Calculated properties

The etch step (*O)SiF3 + *Si-F → *O-*Si + SiF4(g) (SiF4 leaving, with a neighbour's F; once the site has reacted with 2 HF) on α-cristobalite SiO₂(101) at a surface fluorine density of 4.9 nm⁻² (in-plane supercell area: 1.63 nm2) was studied in r2SCAN+rVV10 (remark: not checked against measurements), where its energy change of the surface reaction up to the adsorbed products, without desorption equals 2.67 eV.

Within hybrid DFT (HSE06), vanadium replacing In in indium gallium zinc oxide (ZnInGaO₄) (R3m) (ordered structure, +2 charge state) (remark: its small supercell probably lowers the symmetry) is found to have a nearest-neighbor V–O distance of 1.76 angstrom, a V–O stretching force constant for the nearest O atom of 15.1 eV/Å², a distance from V to each of its 2nd to 3rd closest O neighbors of 1.77 angstrom, a k_stretch(V–O) for the 2nd–3rd closest O atoms to V of 14.0 eV/Å², a distance from V to each of its 4th through 5th closest O neighbors of 2.13 angstrom and a radial spring constant between vanadium and the 4th to 5th closest oxygen atoms of -2.1 eV/Å².